With LDA, we obtain for sodium azide (space group #140) (remark: without LO-TO splitting) a top zone-centre optical mode of 2129 cm^-1.

Calculations on NaCeS2 (space group R-3m) with PBEsol (remark: without LO-TO splitting) yield a top zone-centre optical mode of 248 cm^-1.

Calculations on Al₃Pt intermetallic (space group #221) with HSEsol (remark: without LO-TO splitting) yield a top zone-centre optical mode of 356 cm^-1.

Calculations on MgNbCu₄ intermetallic (space group #216) with r2SCAN (remark: without LO-TO splitting) yield a top zone-centre optical mode of 336 cm^-1.

With SevenNet-0 (machine-learned potential), we obtain for ZrPdNiAl intermetallic (space group #216) (remark: without LO-TO splitting) a top zone-centre optical mode of 240 cm^-1.

Calculations on Mg₂Pd₂Sn intermetallic (space group #71) with PBEsol (remark: without LO-TO splitting) yield a top zone-centre optical mode of 296 cm^-1.

With MACE-MPA-0 (machine-learned potential), we obtain for TaMoN₂ (tantalum molybdenum nitride) (space group #25) (remark: without LO-TO splitting) a top zone-centre optical mode of 568 cm^-1.

With rVV10, we obtain for N₂S₃O (space group #9) (under 2 GPa) (remark: without LO-TO splitting) a top zone-centre optical mode of 1009 cm^-1.

Calculations on Pb₄CdSTe₄ (space group #166) with PET-OMat-S (machine-learned potential) (remark: without LO-TO splitting) yield a top zone-centre optical mode of 181 cm^-1.

With PBEsol, we obtain for Sc2Te (space group I4/mmm) (+1.5% biaxial strain in the (001) plane) (remark: without LO-TO splitting) a top zone-centre optical mode of 279 cm^-1.

With SG4, we obtain for Al₃B₃As₄Sb₂ (space group #156) (-1.5% equibiaxial strain in (0001)) (remark: without LO-TO splitting) a top zone-centre optical mode of 620 cm^-1.

With PBEsol, we obtain for SrZrSi₂O₇ (space group #5) (same cell size and shape as SrZrGe₂O₇) (remark: without LO-TO splitting) a top zone-centre optical mode of 888 cm^-1.

Calculations on Na₂Ag₂TiS₄ (sodium silver titanium sulfide) (space group #21) with PBEsol (remark: without LO-TO splitting) yield a top zone-centre optical mode of 411 cm^-1.

With r2SCAN, we obtain for Ag₂PbGeS₂Se₂ (space group #5) (remark: without LO-TO splitting) a top zone-centre optical mode of 371 cm^-1.

With MACE-MPA-0 (machine-learned potential), we obtain for Mo₄ZnC₂P (space group #187) (remark: without LO-TO splitting) a top zone-centre optical mode of 402 cm^-1.

Calculations on V₂MoRu intermetallic (space group #123) with LDA (remark: without LO-TO splitting) yield a top zone-centre optical mode of 305 cm^-1.